Computed values

hexagonal gallium(III) nitride, gallium-site iridium (Ir_Ga), charge 0, spin 1, about Cs symmetry, nucleus: Ga with 4 N at 1.93 to 1.96 Å, 3.2 Å from the atom with the most spin | DD-PBE0 on HSE06 geometries (remark: the isotropic part lacks core polarization) | isotropic ⁶⁹Ga hyperfine coupling a -11.9 MHz | axial ⁶⁹Ga hyperfine coupling b (A∥ = a + 2b) 0.62 MHz
β-gallia [C2/m], indium–beryllium complex (In_Ga–Be_Ga), charge 0, spin 1/2, on the Ga site with 4 O at a mean 1.84 Å and the Ga site with 6 O at a mean 2.00 Å, about C1 symmetry, nucleus: Ga with 4 O at 1.83 to 1.87 Å, 3.15 Å from the atom with the most spin | hybrid DFT (HSE06) (remark: the isotropic part lacks core polarization) | isotropic ⁶⁹Ga hyperfine coupling a -7.20 MHz | axial ⁶⁹Ga hyperfine coupling b (A∥ = a + 2b) 0.50 MHz